In$_{2}$Pd$_{8}$As (Immm, No. 71) | r2SCAN | ρλ along the worst axis: 22.1 ×10⁻¹⁶ Ω m²
Ti2PtGa2 (P4/mbm) | r2SCAN | ρλ along the worst axis: 33.2 ×10⁻¹⁶ Ω m²
Ni$_{2}$EuB$_{2}$C (I4/mmm, No. 139) | r2SCAN | ρλ along the worst axis: 20.8 ×10⁻¹⁶ Ω m²
In$_{8}$RuLa$_{2}$ (P4/mmm, No. 123) | r2SCAN | ρλ along the worst axis: 34.2 ×10⁻¹⁶ Ω m²
HoRh2B2C (I4/mmm) | r2SCAN | ρλ along the worst axis: 15.2 ×10⁻¹⁶ Ω m²
Pd$_{4}$Ge (Cmmm, No. 65) | r2SCAN | ρλ along the worst axis: 16.6 ×10⁻¹⁶ Ω m²
Pd$_{4}$Ni (R$\bar{3}$m, No. 166) | r2SCAN | ρλ along the worst axis: 16.0 ×10⁻¹⁶ Ω m² | charge-current spin polarization P$_{j}$: 9 %
Fe6CN (R-3) | r2SCAN | ρλ along the worst axis: 11.2 ×10⁻¹⁶ Ω m² | charge-current spin polarization P$_{j}$: -3 %
La2Mg4CuAu (Amm2) | r2SCAN | ρλ along the worst axis: 23.1 ×10⁻¹⁶ Ω m²
Y2CoNi (Amm2) | r2SCAN | ρλ along the worst axis: 184 ×10⁻¹⁶ Ω m²
SnAg$_{2}$Ca$_{5}$ (I4/mcm, No. 140) | r2SCAN | ρλ along the worst axis: 45.4 ×10⁻¹⁶ Ω m²
Ti4Ta2Au3C3 (C2/c) | r2SCAN | ρλ along the worst axis: 23.2 ×10⁻¹⁶ Ω m²
Pt$_{2}$CoFe$_{5}$ (I4/mmm, No. 139) | r2SCAN | ρλ along the worst axis: 10.0 ×10⁻¹⁶ Ω m² | charge-current spin polarization P$_{j}$: 67 %
LaNi2PtB (Imma) | r2SCAN | ρλ along the worst axis: 37.3 ×10⁻¹⁶ Ω m²
Al$_{2}$Ag$_{3}$Sr (Pnma, No. 62) | r2SCAN | ρλ along the worst axis: 25.7 ×10⁻¹⁶ Ω m²
GaPt$_{4}$Sb (P4/mmm, No. 123) | r2SCAN | ρλ along the worst axis: 14.2 ×10⁻¹⁶ Ω m²
Ca3Pd4Sb2 (C2/m) | r2SCAN | ρλ along the worst axis: 481 ×10⁻¹⁶ Ω m²
La2Ir4CuP3 (P-4m2) | r2SCAN | ρλ along the worst axis: 62.5 ×10⁻¹⁶ Ω m²
Ca2Ge3 (Cmcm) | r2SCAN | ρλ along the worst axis: 39.9 ×10⁻¹⁶ Ω m²
La$_{6}$AsTe$_{5}$ (C2/m, No. 12) | r2SCAN+rVV10 | ρλ along the worst axis: 25.5 ×10⁻¹⁶ Ω m²
Bi$_{3}$Ni$_{2}$ (R$\bar{3}$c, No. 167) | r2SCAN | ρλ along the worst axis: 16.2 ×10⁻¹⁶ Ω m²
Ir$_{5}$Mn$_{3}$ (Cmmm, No. 65) | r2SCAN | ρλ along the worst axis: 11.7 ×10⁻¹⁶ Ω m² | charge-current spin polarization P$_{j}$: 16 %
ZrRhGa5 (P4/mmm) | r2SCAN | ρλ along the worst axis: 24.9 ×10⁻¹⁶ Ω m²
CuGa2Se3S (P1) | r2SCAN | ρλ along the worst axis: 26.7 ×10⁻¹⁶ Ω m² | charge-current spin polarization P$_{j}$: -21 %